{"formula": "B2CNi2Y", "sg": "I4/mmm", "xc": "GGA-PBEsol", "net magnetization [μB per atom]": 0.00}
{"formula": "chalcopyrite Sb2SiZn", "xc": "r²SCAN", "net magnetization [μB per atom]": 0.00}